Relaxed structures from a DFT study of these cases:
- a Si dangling bond (backed by two N and one O) with As in place of the Si near the interface of Si4O5N2 on Si(001)
- a Si dangling bond (backed by two N and one O) near the interface of Si4O5N2 on Si(001)

They can include metastable forms and reference structures, such as a clean host or a free molecule. Learned potentials proposed many of the starting structures, and made any amorphous part.

A periodic cell (AsH5N22O54Si153, charge -1, net moment 1 μB), relaxed in r2SCAN:
235
Lattice="11.5491 0 0 0 11.5491 0 -0.5436 -0.5228 28.8671" pbc="T T T"
O 10.918 7.296 0.161
O 0.396 11.349 0.3
O 3.307 11.322 0.311
Si 10.301 11.407 0.503
Si 2.216 3.548 0.639
Si 9.315 3.839 0.574
O 5.146 6.017 0.589
Si 4.574 7.531 0.639
Si 4.952 11.24 0.606
Si 5.223 3.275 0.824
Si 9.469 7.447 0.991
Si 2.274 7.591 1.006
Si 1.851 11.35 1.112
Si 9.562 1.784 1.811
O 5.542 8.067 1.838
Si 5.471 5.234 2.035
Si 1.793 5.524 2.006
Si 9.549 9.575 1.961
Si 5.488 1.445 2.129
Si 1.839 1.827 2.224
Si 9.372 5.52 2.225
Si 5.526 9.66 2.279
Si 1.817 9.424 2.374
Si 7.58 1.722 3.261
Si 11.353 1.862 3.407
Si 7.383 5.613 3.415
Si 11.401 5.563 3.418
Si 7.607 9.655 3.384
Si 3.642 5.562 3.5
Si 11.336 9.459 3.511
Si 3.696 1.726 3.624
Si 3.683 9.572 3.738
Si 7.482 3.656 4.729
Si 7.484 7.618 4.704
Si 7.568 -0.063 4.815
Si 11.345 7.503 4.809
Si 11.353 11.454 4.782
Si 3.685 3.69 4.912
Si 11.367 3.71 4.853
Si 3.685 7.518 4.872
Si 3.627 11.454 5.051
Si 9.393 7.544 6.133
Si 5.643 -0.112 6.222
Si 9.461 -0.098 6.187
Si 1.73 3.693 6.237
Si 5.629 3.683 6.214
Si 9.398 3.712 6.155
Si 1.721 7.546 6.189
Si 5.625 7.567 6.185
Si 1.652 -0.101 6.257
Si 9.395 5.642 7.536
Si 1.686 9.489 7.541
Si 9.422 9.491 7.509
Si 1.699 1.796 7.62
Si 5.604 1.78 7.594
Si 9.426 1.805 7.56
Si 1.723 5.64 7.579
Si 5.628 5.639 7.553
Si 5.596 9.494 7.554
Si 3.659 1.772 8.926
Si 7.514 1.778 8.944
Si 3.676 5.65 8.918
Si 11.326 5.651 8.924
Si 3.627 9.514 8.875
Si 7.516 9.507 8.913
Si 11.328 9.506 8.909
Si 11.325 1.8 8.954
Si 7.511 5.648 8.951
Si 3.637 -0.148 10.29
Si 7.497 -0.138 10.324
Si 11.331 -0.133 10.314
Si 3.658 3.699 10.267
Si 7.493 3.701 10.279
Si 11.326 3.716 10.291
Si 3.632 7.614 10.257
Si 7.505 7.602 10.286
Si 11.338 7.606 10.275
Si 1.723 3.672 11.618
Si 5.573 3.713 11.638
Si 9.397 3.683 11.636
Si 1.711 7.58 11.65
Si 9.429 7.632 11.644
Si 5.554 7.684 11.614
Si 1.725 -0.138 11.675
Si 5.543 -0.134 11.675
Si 9.417 -0.125 11.702
Si 1.687 5.594 12.939
Si 5.505 5.724 12.859
Si 9.42 5.651 12.878
Si 5.538 1.79 13.032
Si 1.717 1.783 13.057
Si 9.406 1.799 13.073
Si 1.75 9.499 13.057
Si 5.592 9.546 13.122
Si 9.404 9.52 13.095
Si 7.459 5.846 14.1
Si -0.259 5.463 14.264
Si 3.619 5.673 14.262
Si -0.208 1.729 14.443
Si 7.446 1.786 14.414
Si 3.641 1.859 14.446
Si -0.189 9.44 14.405
Si 3.653 9.514 14.488
Si 7.522 9.636 14.558
Si 7.278 3.928 15.334
Si -0.206 7.39 15.546
Si 3.589 7.499 15.746
Si 7.443 7.585 15.707
Si -0.211 -0.217 15.815
Si 3.702 -0.061 15.812
Si -0.291 3.625 15.843
Si 3.596 3.858 15.768
Si 7.601 0.026 16.069
Si 9.047 3.88 16.764
Si 9.437 7.087 16.845
Si 5.59 4.567 16.865
Si 1.611 6.907 16.933
Si 1.719 0.189 17.039
H 1.69 1.687 17.047
Si 5.532 6.969 16.954
Si 1.675 4.396 17.08
Si 5.555 0.033 17.304
N 9.351 5.422 17.424
Si 9.664 -0.047 17.5
O 8.267 2.779 17.779
O 1.357 7.873 18.241
O 5.341 10.204 18.199
N 5.617 1.413 18.424
O 6.029 4.025 18.392
O 10.219 1.119 18.549
O 1.988 3.709 18.549
O 5.513 7.507 18.48
N 9.826 7.603 18.458
O 9.489 10.205 18.454
Si 6.878 2.654 18.632
Si 9.792 5.955 18.992
Si 1.824 -0.041 19.382
O -0.238 5.486 19.398
Si 9.355 8.896 19.425
Si 4.418 9.949 19.534
N 3.541 -0.084 19.62
O 3.358 8.732 19.585
Si 1.775 8.406 19.705
Si 4.528 1.331 19.797
As 6.848 6.937 19.757
N 7.743 8.645 19.924
Si 10.852 1.342 20.05
N 1.032 1.506 19.962
Si 1.93 3.051 20.039
O 7.394 2.314 20.12
N 1.134 10.018 20.074
N 8.698 5.651 20.167
N 3.486 2.532 20.584
O 1.379 7.143 20.722
O 7.543 -0.33 20.79
Si 0.503 5.713 20.823
O 10.31 9.05 20.795
O 5.389 9.712 20.804
O 10.575 0.026 20.938
O 10.135 2.525 20.902
O 1.39 4.309 20.998
Si 6.999 9.7 21.021
Si 7.051 1.158 21.23
Si -0.155 10.212 21.199
N 5.367 1.151 21.346
Si 9.093 5.555 21.753
H 2.889 0.538 22.099
Si 3.884 1.613 22.076
N 10.834 5.823 22.063
Si 9.268 2.633 22.296
O 8.679 4.118 22.41
O 8.008 1.608 22.455
O 8.149 6.63 22.553
O 7.328 9.217 22.554
O 0.495 10.4 22.698
O 5.669 7.379 23.345
Si 7.265 7.761 23.263
O 10.236 2.323 23.547
O 3.966 2.043 23.653
H 1.435 4.868 23.718
Si 11.02 6.147 23.729
O 10.828 7.74 24.059
Si 1.026 10.879 24.179
H 7.121 4.381 24.314
O 3.248 8.049 24.333
O 2.542 -0.085 24.364
N 0.916 5.462 24.35
O 9.725 5.53 24.508
O 0.109 0.528 24.749
Si 4.739 7.478 24.662
Si 3.6 1.029 24.911
N 7.859 7.729 24.888
Si 10.515 1.638 24.969
N 0.912 9.458 25.125
N 7.155 4.929 25.164
Si 8.424 6.077 25.302
Si 10.934 8.738 25.333
O 4.935 0.263 25.421
O 4.634 5.995 25.358
O 9.816 9.899 25.439
Si 2.231 8.481 25.543
O 9.225 0.906 25.625
N 5.401 8.594 25.799
O 10.976 2.798 25.987
Si 1.39 5.55 25.997
Si 7.083 8.81 25.996
N 7.289 10.536 26.006
O 3.051 1.939 26.136
Si 5.771 5.12 26.151
Si 8.916 10.993 26.242
O 1.866 7.073 26.266
O 2.516 4.469 26.426
Si 5.955 -0.098 26.645
O 2.997 9.382 26.636
O 10.91 7.901 26.714
N 5.13 3.65 26.787
N 8.888 6.148 26.94
Si 3.434 3.271 27.014
N 0.035 5.255 27.028
Si 4.486 9.083 27.153
O 6.514 1.274 27.309
Si -0.376 3.617 27.354
O 6.311 6.01 27.413
Si 10.475 6.506 27.423
O 7.467 8.369 27.523
O 9.22 10.983 27.842
Si 6.11 2.736 27.921
Si 7.639 6.788 27.929
N 5.123 10.521 27.874
O 0.755 2.816 28.178
O 4.397 7.875 28.209
O 9.939 3.61 28.37
O 7.47 3.429 28.453
H 1.201 7.329 28.527
N 3.218 2.97 28.73

A periodic cell (AsH5N22O54Si153), relaxed in r2SCAN:
235
Lattice="11.5491 0 0 0 11.5491 0 -0.5436 -0.5228 28.8671" pbc="T T T"
O 10.912 7.299 0.165
O 3.303 11.328 0.32
O 0.394 11.355 0.298
Si 10.3 11.421 0.5
Si 9.299 3.847 0.568
O 5.149 6.027 0.588
Si 4.571 7.538 0.648
Si 4.946 11.256 0.621
Si 2.197 3.561 0.652
Si 5.198 3.286 0.825
Si 9.466 7.452 1.005
Si 2.271 7.591 1.01
Si 1.845 11.355 1.117
Si 9.559 1.793 1.809
O 5.552 8.075 1.834
Si 5.47 5.24 2.034
Si 1.79 5.529 2.018
Si 9.549 9.584 1.96
Si 5.484 1.46 2.132
Si 1.836 1.831 2.229
Si 9.375 5.519 2.228
Si 5.532 9.667 2.283
Si 1.815 9.426 2.374
Si 7.581 1.724 3.261
Si 11.351 1.863 3.409
Si 7.386 5.609 3.415
Si 11.401 5.563 3.425
Si 7.612 9.656 3.388
Si 3.646 5.564 3.502
Si 11.336 9.459 3.511
Si 3.695 1.728 3.627
Si 3.685 9.57 3.735
Si 7.491 3.654 4.732
Si 7.493 7.614 4.703
Si 7.578 -0.062 4.816
Si 11.35 7.502 4.809
Si 11.358 11.452 4.78
Si 3.694 3.69 4.912
Si 11.374 3.707 4.856
Si 3.693 7.517 4.871
Si 3.636 11.451 5.048
Si 9.401 7.537 6.134
Si 9.472 -0.102 6.19
Si 1.741 3.688 6.233
Si 5.638 3.677 6.214
Si 9.409 3.706 6.16
Si 1.73 7.539 6.184
Si 5.634 7.561 6.183
Si 5.652 11.431 6.219
Si 1.662 -0.109 6.25
Si 9.412 5.634 7.538
Si 1.702 9.48 7.533
Si 9.438 9.484 7.508
Si 1.717 1.786 7.609
Si 5.619 1.772 7.591
Si 9.447 1.798 7.567
Si 1.738 5.633 7.575
Si 5.641 5.631 7.551
Si 5.61 9.487 7.55
Si 3.672 1.76 8.918
Si 7.53 1.766 8.941
Si 3.69 5.639 8.914
Si 7.526 5.636 8.948
Si 11.347 5.638 8.924
Si 3.641 9.503 8.869
Si 7.531 9.496 8.908
Si 11.35 9.492 8.901
Si 11.357 1.786 8.953
Si -0.183 -0.153 10.308
Si 3.651 -0.16 10.282
Si 7.516 -0.152 10.318
Si -0.183 3.701 10.29
Si 3.675 3.684 10.259
Si 7.514 3.688 10.275
Si -0.182 7.594 10.271
Si 3.652 7.603 10.252
Si 7.524 7.59 10.279
Si 1.76 3.665 11.634
Si 5.589 3.692 11.627
Si 9.43 3.651 11.616
Si 9.455 7.616 11.628
Si 5.575 7.669 11.608
Si 1.753 -0.161 11.684
Si 5.557 -0.15 11.66
Si 9.448 -0.145 11.681
Si 1.739 7.569 11.653
Si 9.474 5.621 12.839
Si 5.528 5.703 12.844
Si 5.553 1.767 13.018
Si 1.742 5.594 12.959
Si 1.735 1.763 13.062
Si 9.434 1.769 13.057
Si 1.791 9.474 13.077
Si 5.606 9.534 13.108
Si 9.44 9.506 13.074
Si 7.509 5.781 14.037
Si -0.225 5.448 14.251
Si 3.681 5.678 14.3
Si -0.195 1.715 14.447
Si 7.471 1.735 14.384
Si 3.664 1.822 14.439
Si -0.163 9.429 14.401
Si 3.701 9.475 14.521
Si 7.546 9.638 14.512
Si 7.319 3.87 15.289
Si -0.145 7.373 15.532
Si 7.517 7.559 15.577
Si 3.602 3.819 15.749
Si -0.198 -0.232 15.819
Si 3.725 -0.09 15.823
Si -0.276 3.622 15.839
Si 3.71 7.484 15.853
Si 7.611 -0.003 16.062
Si 9.055 3.87 16.755
Si 5.613 4.464 16.802
Si 9.464 7.096 16.78
Si 5.753 6.821 16.918
Si 1.669 6.891 16.928
Si 1.736 0.182 17.031
H 1.717 1.681 17.044
Si 1.692 4.383 17.067
Si 5.571 -0.023 17.32
N 9.272 5.44 17.414
Si 9.664 -0.04 17.488
O 8.291 2.773 17.79
O 1.369 7.859 18.23
O 5.357 10.136 18.227
N 5.639 1.367 18.439
O 6.034 3.984 18.355
N 9.761 7.643 18.417
O 10.227 1.121 18.54
O 6.228 7.083 18.47
O 9.442 10.239 18.478
Si 6.889 2.623 18.618
O 1.973 3.717 18.551
Si 9.688 6.019 18.949
Si 1.832 -0.044 19.368
Si 9.36 8.929 19.429
O 11.131 5.462 19.454
N 3.548 -0.09 19.627
O 3.409 8.681 19.575
Si 4.419 9.955 19.565
Si 1.799 8.386 19.691
Si 4.528 1.335 19.802
Si 10.853 1.329 20.043
N 1.031 1.497 19.957
Si 1.911 3.048 20.032
N 7.774 8.678 20.035
O 7.385 2.347 20.126
N 8.506 5.887 20.143
As 6.908 7.001 20.101
N 1.172 9.999 20.061
N 3.472 2.539 20.578
O 1.353 7.113 20.682
O 7.548 -0.28 20.817
Si 0.441 5.713 20.814
O 10.354 9.029 20.769
O 5.399 9.718 20.833
O 10.591 0.001 20.92
O 10.129 2.509 20.898
O 1.317 4.305 20.974
Si 7.006 9.771 21.09
Si 7.034 1.207 21.248
Si -0.119 10.197 21.186
N 5.354 1.17 21.356
Si 9.029 5.641 21.75
N 10.757 5.875 22.039
H 2.879 0.543 22.095
Si 3.865 1.627 22.082
Si 9.25 2.675 22.276
O 8.628 4.162 22.267
O 7.985 1.665 22.472
O 8.084 6.705 22.544
O 7.309 9.289 22.624
O 0.526 10.379 22.677
Si 7.23 7.829 23.328
O 5.642 7.434 23.362
O 10.186 2.438 23.561
O 3.941 2.06 23.654
H 1.263 4.74 23.74
Si 10.968 6.172 23.725
O 10.801 7.756 24.072
Si 1.008 10.896 24.166
H 7.084 4.379 24.339
N 0.865 5.47 24.317
O 3.227 8.095 24.335
O 2.518 -0.064 24.369
O 9.647 5.548 24.457
O 0.063 0.561 24.646
Si 4.708 7.517 24.684
Si 3.58 1.046 24.919
Si 10.491 1.675 24.948
N 7.838 7.754 24.925
N 0.881 9.491 25.129
N 7.112 4.956 25.169
Si 8.386 6.09 25.323
Si 10.907 8.764 25.346
O 4.917 0.28 25.42
O 4.603 6.031 25.367
O 9.789 9.924 25.432
Si 2.199 8.509 25.544
O 9.208 0.932 25.603
N 5.379 8.624 25.82
O 10.996 2.8 25.979
Si 1.353 5.557 25.971
Si 7.059 8.838 26.038
N 7.272 10.56 26.023
O 3.028 1.955 26.139
Si 5.734 5.148 26.164
O 1.816 7.085 26.222
Si 8.899 11.025 26.242
O 2.481 4.477 26.398
Si 5.932 -0.073 26.654
O 10.882 7.922 26.722
O 2.962 9.391 26.652
N 5.098 3.677 26.791
N 8.871 6.161 26.947
Si 3.404 3.292 27.016
N 0.007 5.265 27.012
Si 4.455 9.108 27.171
O 6.493 1.304 27.301
Si -0.394 3.626 27.352
O 6.293 6.041 27.413
Si 10.46 6.519 27.429
O 7.454 8.388 27.555
O 9.223 11.019 27.835
Si 6.082 2.759 27.927
Si 7.624 6.801 27.95
N 5.101 10.545 27.88
O 0.727 2.836 28.195
O 4.375 7.893 28.217
O 9.895 3.607 28.33
O 7.436 3.454 28.471
H 1.207 7.315 28.523
N 3.193 2.991 28.73

A periodic cell (AsH5N22O54Si153, charge -2), relaxed in r2SCAN:
235
Lattice="11.5491 0 0 0 11.5491 0 -0.5436 -0.5228 28.8671" pbc="T T T"
O 10.911 7.295 0.164
O 0.41 11.341 0.26
O 3.303 11.321 0.296
Si 10.317 11.418 0.505
Si 9.297 3.835 0.57
O 5.15 6.022 0.58
Si 4.57 7.531 0.642
Si 4.944 11.255 0.628
Si 2.202 3.56 0.661
Si 5.2 3.282 0.834
Si 9.468 7.452 1.018
Si 2.274 7.584 1.016
Si 1.849 11.349 1.105
Si 9.559 1.782 1.803
O 5.571 8.082 1.8
Si 5.473 5.236 2.034
Si 1.789 5.521 2.021
Si 9.553 9.587 1.962
Si 5.487 1.452 2.129
Si 1.834 1.824 2.22
Si 9.374 5.51 2.224
Si 5.54 9.665 2.278
Si 1.819 9.425 2.372
Si 7.584 1.724 3.248
Si 11.352 1.853 3.401
Si 7.386 5.606 3.414
Si 11.398 5.561 3.423
Si 7.618 9.652 3.386
Si 3.648 5.559 3.499
Si 11.34 9.454 3.513
Si 3.695 1.726 3.619
Si 3.693 9.563 3.729
Si 7.48 3.649 4.734
Si 7.498 7.609 4.71
Si 7.584 -0.063 4.813
Si 11.347 7.498 4.818
Si 11.363 11.446 4.785
Si 3.69 3.686 4.911
Si 11.368 3.701 4.852
Si 3.69 7.513 4.876
Si 3.644 11.447 5.043
Si 9.402 7.533 6.144
Si 9.473 -0.108 6.192
Si 1.735 3.687 6.232
Si 5.633 3.681 6.218
Si 9.403 3.702 6.156
Si 1.728 7.537 6.19
Si 5.635 7.559 6.185
Si 5.656 11.429 6.219
Si 1.67 11.431 6.251
Si 5.63 5.629 7.55
Si 9.414 5.628 7.536
Si 1.705 9.474 7.538
Si 5.609 9.487 7.548
Si 9.435 9.48 7.508
Si 1.717 1.783 7.604
Si 5.614 1.772 7.589
Si 9.444 1.796 7.561
Si 1.732 5.629 7.573
Si 3.669 1.758 8.92
Si 7.527 1.765 8.938
Si 3.683 5.64 8.92
Si 7.523 5.635 8.943
Si 11.345 5.633 8.926
Si 3.643 9.498 8.879
Si 7.53 9.497 8.91
Si 11.348 9.491 8.905
Si 11.353 1.782 8.95
Si -0.191 -0.151 10.313
Si 3.646 -0.162 10.29
Si 7.51 -0.154 10.321
Si -0.181 3.697 10.294
Si 3.671 3.682 10.264
Si 7.509 3.686 10.273
Si -0.186 7.591 10.273
Si 3.647 7.597 10.266
Si 7.52 7.588 10.28
Si 9.426 3.649 11.614
Si 1.757 3.66 11.637
Si 5.585 3.692 11.625
Si 9.451 7.618 11.626
Si 5.574 7.666 11.608
Si 1.746 -0.159 11.686
Si 5.552 -0.15 11.662
Si 9.442 -0.144 11.684
Si 1.734 7.569 11.652
Si 9.47 5.622 12.836
Si 5.526 5.699 12.845
Si 5.546 1.767 13.017
Si 1.737 5.595 12.957
Si 1.732 1.762 13.068
Si 9.426 1.769 13.061
Si 1.784 9.473 13.071
Si 5.601 9.534 13.11
Si 9.431 9.505 13.077
Si 7.505 5.777 14.043
Si -0.228 5.452 14.255
Si 3.676 5.68 14.304
Si 7.462 1.738 14.39
Si 3.663 1.825 14.446
Si -0.167 9.43 14.403
Si -0.202 1.719 14.453
Si 3.69 9.475 14.523
Si 7.539 9.636 14.522
Si 7.309 3.87 15.3
Si -0.151 7.377 15.536
Si 7.507 7.554 15.583
Si -0.21 -0.231 15.821
Si 3.722 -0.09 15.825
Si -0.278 3.629 15.842
Si 3.598 3.82 15.754
Si 3.7 7.487 15.856
Si 7.607 -0.008 16.061
Si 9.053 3.871 16.756
Si 5.607 4.466 16.809
Si 9.457 7.1 16.776
Si 5.744 6.815 16.917
Si 1.663 6.889 16.924
Si 1.727 0.187 17.028
H 1.7 1.683 17.073
Si 1.685 4.393 17.06
Si 5.57 -0.024 17.316
N 9.264 5.443 17.421
Si 9.656 -0.037 17.485
O 8.292 2.783 17.812
O 1.363 7.86 18.236
O 5.359 10.14 18.244
N 5.638 1.363 18.449
O 6.025 3.983 18.371
N 9.757 7.645 18.424
O 6.211 7.088 18.481
O 9.443 10.249 18.495
O 10.218 1.12 18.554
Si 6.885 2.627 18.622
O 1.966 3.726 18.557
Si 9.682 6.021 18.947
Si 1.826 -0.043 19.36
Si 9.357 8.932 19.43
O 11.123 5.461 19.463
N 3.541 -0.089 19.64
O 3.404 8.684 19.591
Si 4.415 9.958 19.572
Si 1.793 8.387 19.69
Si 4.525 1.334 19.801
Si 10.85 1.329 20.046
N 1.027 1.5 19.965
Si 1.905 3.051 20.028
N 7.77 8.68 20.04
O 7.376 2.35 20.137
N 8.502 5.887 20.147
As 6.901 7.002 20.098
N 1.166 10 20.064
N 3.468 2.541 20.58
O 1.349 7.114 20.69
O 7.543 -0.278 20.831
Si 0.438 5.713 20.815
O 10.347 9.032 20.778
O 5.393 9.719 20.845
O 10.591 0.007 20.936
O 10.125 2.51 20.906
O 1.315 4.306 20.982
Si 7.001 9.77 21.093
Si -0.123 10.199 21.187
Si 7.025 1.209 21.252
N 5.346 1.168 21.363
Si 9.027 5.641 21.749
N 10.754 5.872 22.043
H 2.866 0.547 22.098
Si 3.855 1.626 22.08
Si 9.243 2.674 22.28
O 8.625 4.163 22.274
O 7.976 1.668 22.479
O 8.087 6.703 22.55
O 7.305 9.288 22.629
O 0.527 10.375 22.679
Si 7.229 7.826 23.329
O 5.642 7.428 23.361
O 10.181 2.434 23.564
O 3.934 2.06 23.653
H 1.255 4.733 23.74
Si 10.965 6.169 23.727
O 10.801 7.755 24.071
Si 1.008 10.893 24.166
H 7.087 4.38 24.337
N 0.864 5.468 24.316
O 3.228 8.088 24.33
O 2.517 -0.066 24.368
O 9.646 5.547 24.461
O 0.063 0.56 24.644
Si 4.709 7.513 24.686
Si 3.58 1.045 24.92
N 7.837 7.753 24.926
Si 10.491 1.673 24.952
N 0.88 9.486 25.126
N 7.112 4.957 25.166
Si 8.384 6.09 25.328
Si 10.906 8.761 25.347
O 4.917 0.276 25.414
O 4.605 6.027 25.365
O 9.79 9.923 25.428
Si 2.2 8.505 25.54
O 9.21 0.926 25.605
N 5.378 8.623 25.814
O 11.003 2.799 25.975
Si 1.352 5.552 25.973
Si 7.057 8.836 26.04
N 7.272 10.557 26.018
O 3.027 1.955 26.136
Si 5.735 5.144 26.168
O 1.815 7.082 26.215
Si 8.9 11.02 26.249
O 2.483 4.473 26.389
O 2.964 9.395 26.637
Si 5.93 -0.078 26.655
O 10.882 7.917 26.718
N 5.099 3.673 26.787
N 8.871 6.163 26.948
Si 3.405 3.289 27.022
N 0.005 5.262 27.008
Si 4.452 9.105 27.172
O 6.491 1.303 27.289
Si -0.39 3.621 27.357
O 6.298 6.043 27.407
Si 10.46 6.516 27.433
O 7.451 8.385 27.553
O 9.227 11.008 27.834
Si 6.08 2.754 27.934
N 5.101 10.539 27.875
Si 7.627 6.8 27.961
O 0.743 2.842 28.186
O 4.357 7.874 28.192
O 9.892 3.592 28.319
O 7.444 3.451 28.449
H 1.21 7.312 28.528
N 3.197 2.988 28.727

A periodic cell (AsH5N22O54Si153), relaxed in HSE06:
235
Lattice="11.5491 0 0 0 11.5491 0 -0.5436 -0.5228 28.8671" pbc="T T T"
O 10.916 7.28 0.164
O 0.391 11.35 0.326
O 3.301 11.316 0.341
Si 10.3 11.414 0.524
Si 9.303 3.829 0.574
O 5.153 6.028 0.611
Si 4.941 11.246 0.631
Si 2.2 3.561 0.663
Si 4.576 7.536 0.675
Si 5.186 3.288 0.831
Si 9.475 7.442 1.002
Si 2.277 7.58 1.04
Si 1.845 11.348 1.135
Si 9.566 1.785 1.83
O 5.555 8.072 1.858
Si 1.8 5.519 2.043
Si 9.556 9.571 1.973
Si 5.481 1.457 2.136
Si 5.468 5.236 2.051
Si 1.844 1.827 2.241
Si 9.381 5.51 2.228
Si 5.532 9.663 2.299
Si 1.817 9.42 2.392
Si 7.581 1.717 3.268
Si 11.359 1.858 3.422
Si 7.393 5.598 3.423
Si 11.403 5.554 3.435
Si 7.618 9.648 3.396
Si 3.651 5.56 3.521
Si 11.338 9.451 3.526
Si 3.7 1.722 3.639
Si 3.688 9.566 3.75
Si 7.495 3.644 4.739
Si 7.498 7.606 4.709
Si 7.582 -0.069 4.822
Si 11.354 7.493 4.82
Si 11.363 11.446 4.788
Si 3.701 3.683 4.924
Si 11.377 3.701 4.868
Si 3.698 7.513 4.883
Si 3.64 11.448 5.06
Si 9.405 7.53 6.141
Si 9.476 -0.107 6.195
Si 1.746 3.682 6.241
Si 5.645 3.67 6.222
Si 9.412 3.698 6.167
Si 1.734 7.532 6.192
Si 5.641 7.554 6.19
Si 5.658 11.425 6.225
Si 1.665 11.434 6.258
Si 9.416 5.628 7.543
Si 1.706 9.474 7.537
Si 9.442 9.478 7.51
Si 1.721 1.78 7.614
Si 5.625 1.765 7.597
Si 9.451 1.792 7.572
Si 1.743 5.628 7.582
Si 5.647 5.625 7.556
Si 5.616 9.481 7.555
Si 3.676 1.753 8.921
Si 7.535 1.759 8.944
Si 3.696 5.634 8.917
Si 11.351 5.633 8.926
Si 3.646 9.497 8.87
Si 7.537 9.491 8.91
Si 11.354 9.488 8.903
Si 11.361 1.78 8.957
Si 7.531 5.631 8.952
Si -0.178 -0.159 10.309
Si 3.655 -0.166 10.283
Si 7.522 -0.158 10.32
Si -0.178 3.697 10.291
Si 3.681 3.677 10.259
Si 7.52 3.682 10.274
Si -0.177 7.59 10.27
Si 3.656 7.599 10.252
Si 7.53 7.585 10.28
Si 9.435 3.646 11.613
Si 1.766 3.661 11.631
Si 5.595 3.684 11.623
Si 9.461 7.613 11.627
Si 5.579 7.665 11.605
Si 1.758 -0.166 11.684
Si 5.562 -0.157 11.659
Si 9.454 -0.15 11.681
Si 1.743 7.565 11.651
Si 9.482 5.617 12.832
Si 5.533 5.696 12.834
Si 5.559 1.762 13.013
Si 1.749 5.591 12.954
Si 1.74 1.76 13.057
Si 9.44 1.766 13.053
Si 1.795 9.468 13.075
Si 5.611 9.528 13.106
Si 9.445 9.501 13.072
Si 7.513 5.777 14.022
Si -0.217 5.446 14.245
Si 3.69 5.672 14.291
Si -0.19 1.715 14.441
Si 7.476 1.73 14.377
Si 3.669 1.817 14.431
Si -0.158 9.425 14.399
Si 3.706 9.466 14.517
Si 7.551 9.634 14.508
Si 7.327 3.868 15.276
Si -0.137 7.368 15.529
Si 7.526 7.548 15.562
Si 3.607 3.815 15.736
Si -0.195 -0.23 15.81
Si 3.725 -0.095 15.812
Si -0.272 3.624 15.829
Si 3.724 7.472 15.843
Si 7.611 -0.005 16.055
Si 9.058 3.87 16.746
Si 5.619 4.457 16.783
Si 9.468 7.084 16.77
Si 5.77 6.809 16.91
Si 1.684 6.881 16.914
Si 1.738 0.194 17.018
H 1.72 1.694 17.01
Si 1.699 4.377 17.053
Si 5.566 -0.022 17.313
N 9.279 5.434 17.415
Si 9.666 -0.04 17.48
O 8.286 2.765 17.766
O 1.4 7.844 18.221
O 5.353 10.14 18.218
O 6.033 3.97 18.333
N 5.634 1.365 18.425
N 9.755 7.644 18.401
O 10.227 1.112 18.54
O 1.974 3.716 18.539
O 6.265 7.061 18.454
O 9.44 10.235 18.456
Si 6.887 2.614 18.599
Si 9.686 6.026 18.946
Si 1.836 -0.04 19.354
Si 9.363 8.932 19.415
O 11.125 5.473 19.458
N 3.549 -0.086 19.615
O 3.419 8.685 19.575
Si 4.422 9.962 19.559
Si 1.813 8.383 19.679
Si 4.527 1.338 19.789
N 1.035 1.498 19.942
Si 10.86 1.32 20.038
Si 1.911 3.05 20.019
N 7.781 8.682 20.029
N 1.183 9.997 20.041
O 7.388 2.333 20.102
N 8.507 5.909 20.144
As 6.923 7.011 20.092
N 3.469 2.536 20.569
O 1.359 7.116 20.673
O 10.367 9.03 20.743
O 7.55 -0.281 20.833
Si 0.443 5.721 20.809
O 5.406 9.725 20.821
O 10.612 -0.008 20.912
O 10.136 2.486 20.909
O 1.317 4.31 20.957
Si 7.008 9.769 21.088
Si 7.032 1.209 21.235
Si -0.102 10.189 21.171
N 5.354 1.177 21.337
Si 9.035 5.648 21.749
N 10.762 5.889 22.038
H 2.887 0.532 22.083
Si 3.866 1.621 22.07
O 8.65 4.162 22.249
Si 9.25 2.669 22.277
O 7.971 1.68 22.46
O 8.075 6.696 22.544
O 7.299 9.274 22.617
O 0.542 10.36 22.664
Si 7.219 7.819 23.326
O 5.634 7.428 23.369
O 3.949 2.044 23.643
O 10.162 2.423 23.576
H 1.271 4.753 23.729
Si 10.965 6.173 23.728
O 10.798 7.751 24.09
Si 1.009 10.883 24.154
H 7.087 4.372 24.35
N 0.855 5.46 24.319
O 3.23 8.079 24.346
O 2.51 -0.057 24.361
O 9.638 5.551 24.445
O 0.047 0.536 24.624
Si 4.71 7.507 24.696
Si 3.583 1.041 24.912
N 7.825 7.749 24.924
Si 10.487 1.652 24.953
N 0.886 9.481 25.125
N 7.117 4.952 25.175
Si 8.384 6.092 25.318
O 4.908 0.262 25.422
O 4.616 6.024 25.378
Si 10.914 8.756 25.363
Si 2.199 8.492 25.549
O 9.789 9.903 25.473
O 9.215 0.909 25.623
N 5.375 8.615 25.833
O 11.01 2.766 25.988
Si 1.348 5.542 25.97
Si 7.054 8.831 26.044
N 7.269 10.552 26.04
O 3.045 1.957 26.13
Si 5.744 5.143 26.175
O 1.812 7.068 26.221
Si 8.898 11.01 26.271
O 2.478 4.467 26.394
Si 5.919 -0.086 26.66
O 10.905 7.908 26.733
O 2.957 9.363 26.664
N 5.102 3.676 26.804
N 8.879 6.166 26.938
Si 3.407 3.29 27.016
N 0.001 5.245 27.008
Si 4.45 9.094 27.186
O 6.466 1.294 27.308
Si -0.399 3.606 27.354
O 6.308 6.027 27.424
Si 10.467 6.507 27.429
O 7.454 8.377 27.555
Si 6.072 2.748 27.938
Si 7.637 6.795 27.946
N 5.09 10.534 27.888
O 9.216 11.01 27.863
O 0.713 2.839 28.223
O 4.374 7.893 28.245
O 9.877 3.584 28.314
O 7.427 3.42 28.502
H 1.218 7.281 28.547
N 3.188 2.993 28.73
